DFT results

H substituting for one Co atom at a depth of 1.9 Å in Co/Si-terminated CoSi2(110), H against the vacancy wall, formation of the vacancy counted; rev-vdW-DF2 (remark: this method missed its lab check on pure metals); ΔE_sub for H replacing Co, gas-phase ½ H2 and ferromagnetic solid Co references 2.29 eV; solute segregation energy (zero at the corresponding site 3.8 Å deep, negative where this site is more stable) -0.10 eV
hydroxylated (101) face of α-cristobalite SiO2 with 4.9 OH nm⁻² present as single silanols, band of the Si-O stretch of OH bonded to Si (mixed with the motion of the slab's own bonds; the lower in wavenumber of 2 such; 2 modes per cell) at the reacting site after the step O-H* + Si(nPr)(OMe)3 → O-Si(nPr)(OMe)2* + MeOH, in-plane cell area of 1.6 nm²; DFT-PBEsol (remark: the product may have lower forms); average length of the stretching bonds 1.640 Å
interstitial N near the interface of amorphous SiO2 on amorphous InGaZnO4, 1.8 Å into the amorphous InGaZnO4 from interface 2, bonded to 1 Ga + 2 O at charge +3, bonded to 1 In + 1 O + 1 Si + 1 Zn at charge -1; DFT-HSE06 (remark: one site in one model; not converged with the cell's size; this method missed its lab check); U_eff = E(q+1) + E(q−1) − 2E(q) at q = +2 0.49 eV; U_eff = E(q+1) + E(q−1) − 2E(q) at q = +1 0.22 eV
excess Y atom in non-crystalline Cu50Zr50, geometry-optimized from the largest cavities, site average; RPBE on r2SCAN geometries (remark: the same calculation in r2SCAN missed its lab check; a learned potential made the glass; some hops end in hardly any well; single hops understate the barrier to diffusion); single-hop diffusion barrier, easiest hop 1.40 eV